Within PBEsol, SrSe₂ in I4/mcm (on the lattice of SrS2) is found to have an incompressibility of 86 GPa. Within MACE-MPA-0 (machine-learned potential), MoAs in I41md (on the lattice of NbAs) is found to have an incompressibility of 80 GPa. GeSi₂C₃ in I4̄m2 (on the lattice of PbSi2C3) was studied in PET-OMat-S (machine-learned potential), where its incompressibility equals 96 GPa. Within MACE-MPA-0 (machine-learned potential), Sr₃Rh₂O₇ in I4/mmm is found to have an incompressibility of 124 GPa. RhAl in P3m1 was studied in PET-OMat-S (machine-learned potential), where its incompressibility equals 139 GPa. Zr₂SSe₃ in P3m1 was studied in GFN1-xTB (tight binding) (remark: doubtful: it relaxed to a cell whose proportions differ from the given one's by over 8%), where its incompressibility equals 48 GPa. Within MACE-MPA-0 (machine-learned potential), SrCuO2 in P4/mmm (on the lattice of CaCuO2) is found to have an incompressibility of 194 GPa. Within PET-OMAD-S (machine-learned potential), WAs in I4₁md (on the lattice of TaAs) is found to have an incompressibility of 154 GPa.